Simulation summary

According to DFT-HSE06, cubic Ta4CoRu7Al4 (P-43m) has a calculated band gap of 0.00 eV. According to HSE06+D3(BJ), trigonal ordered NiSe0.5S1.5 (P-3m1) has a calculated band gap of 0.00 eV. According to DFT-HSE06, a (010) slab of monoclinic MgIn2 (Cm) (d_slab = 6.7 Å) has a calculated band gap of 0.00 eV. According to MS0, trigonal NiAuIn2 (P-3m1) has a calculated band gap of 0.00 eV.